{"compound": "MnV3S6", "space_group": "P6322", "method": "r2SCAN", "cell volume per atom [Å^3/atom]": 17.0}